DFT results

Task: estimate the rSCAN result for a sheet of rhombohedral GeBi2Te4 in R3m (1L) (remark: doubtful).
Answer: EA 4.82 eV

Q: What does DFT-PBE give for a N atom occupying an O lattice site (3-fold site) in orthorhombic ordered Sn0.5Si0.5O2 in Cmmm (1 out of 16) (remark: doubtful: it includes the strain energy of another functional's geometry)?
A: The ΔE_sub is 4.50 eV.

Task: estimate the DFT-PBE result for a neutral Rh vacancy in RhPtO4 in Cmmm (24-atom cell, from the pure elements) (remark: doubtful: it includes the strain energy of another functional's geometry).
Answer: formation energy 3.99 eV

Q: What does DFT-r2SCAN give for tetragonal LaRhGe3 in I4mm?
A: The cell volume per atom is 19.8 Å3/atom.

Q: What does DFT-PBEsol give for the (11-20) surface of hexagonal-diamond Ge in P63/mmc (6.1 Å film, hydrogen-capped)?
A: The computed bandgap is 1.82 eV.

Task: estimate the DFT-r2SCAN result for the rhombohedral ordered Cd0.8Hg0.2S (11-20) surface in R3m (6.2 Å thick film).
Answer: VBM depth below vacuum 6.00 eV

Q: What does DFT-PBEsol give for the rhombohedral AlInO3 (11-20) surface in R3c (10.3 Å thick film)?
A: The surface energy per unit area is 1.43 J m-2.

Task: estimate the DFT (LDA) result for SnCSi22 in P1 (remark: doubtful: it relaxed to a cell whose proportions differ from the given one's by over 8%).
Answer: cell volume per atom 19.2 Å3/atom

Q: What does CHGNet 0.3.0+D3(BJ) (machine-learned potential) give for a sheet of trigonal MoSSe in P-3m1 (1L)?
A: The cleavage energy Ecl is 0.49 J m-2.

Q: What does vdW-DF give for the rocksalt TiN (001) surface in Fm-3m (16.8 Å thick film)?
A: The electronic density of states near the Fermi level (within about 0.2 eV) is 0.421 states/eV per atom.

Q: What does PBE+D3(BJ) give for monoclinic Cu2AgTeS3Cl in Cm?
A: The mixing enthalpy with respect to R3m Cu3TeS3Cl and R3m Ag3TeS3Cl is -3.761 meV/atom.

Q: What does DFT-PBEsol give for the orthorhombic HfO2 (100) surface in Pca21 (5.2 Å thick film)?
A: The mean NN distance is 2.000 angstrom, the vertical distance between the film's topmost and bottommost nuclei is 4.502 angstrom and the shortest interatomic distance is 1.996 angstrom.

Q: What does revTPSS give for neutral F in an interstitial position in rutile RuO2 (O-rich environment, 24 atoms per supercell) (remark: doubtful: it includes the strain energy of another functional's geometry)?
A: The formation energy is 1.84 eV.

Task: estimate the PET-OMat-S (machine-learned potential) result for neutral antisite Ru on the P sublattice (site 1 of 6) in beta-RuP4 in P-1 (P-rich environment, 30 atoms per supercell).
Answer: formation energy 4.33 eV

Task: estimate the optB88-vdW result for neutral antisite Y on the Sc sublattice in monoclinic YSc2Al3N6 in C2/m (supercell size: 36 atoms, reference: pure elements) (remark: doubtful: it includes the strain energy of another functional's geometry).
Answer: formation energy 1.24 eV

Q: What does DFT-PBEsol give for orthorhombic ordered TlSe0.5S0.5 in Ima2?
A: The cell volume per atom is 26.5 Å3/atom.

Task: estimate the DFT-r2SCAN result for a Sb atom occupying a Ge lattice site (site 1 of 2) in trigonal Si3CGe2 in P3m1 (1 out of 8).
Answer: electronic density of states near the Fermi level (within about 0.4 eV) 0.149 states/eV per atom

Q: What does PBE+D3(BJ) give for a sheet of trigonal BeCl2 in P-3m1 (1L)?
A: The VBM depth below vacuum is 7.58 eV.

Q: What does DFT-PBE give for a (100) film of TiO2 (t ≈ 14 Å, outermost O atoms replaced with Se)?
A: The electronic density of states near the Fermi level (within about 0.2 eV) is 0.331 states/eV per atom.

Task: estimate the PBE+D3(BJ) result for a Pb atom occupying a Ga lattice site in rhombohedral GaS in R-3m (1 out of 14).
Answer: a-axis lattice constant 3.665 angstrom and avg. dopant–NN distance (4 neighbors) 2.719 angstrom

Q: What does DFT-PBE give for a neutral Ge vacancy defect in tetragonal LaMn2Ge2 in I4/mmm (supercell size: 25 atoms, reference: pure elements)?
A: The formation energy is 2.97 eV.

Q: What does DFT-PBEsol give for an I atom occupying a Te lattice site in a sheet of WTe2 (doped with 12.5% iodine, biaxially strained in-plane by +2%) (remark: doubtful)?
A: The work function Φ is 3.73 eV.

Q: What does DFT-PBEsol give for orthorhombic PdAuSn8 in C222?
A: The a-axis lattice constant is 6.489 angstrom, the unit-cell edge length b is 11.56 angstrom, the lattice constant c is 6.422 angstrom, the crystal density is 8.636 g cm⁻³, the mean NN distance is 2.793 angstrom and the shortest interatomic distance is 2.785 angstrom.

Q: What does PET-MAD-S 1.6 (machine-learned potential) give for a Ge atom occupying an Al lattice site in cubic Zr6AlSn in Pm-3 (1 out of 4)?
A: The ΔE_sub is -0.52 eV.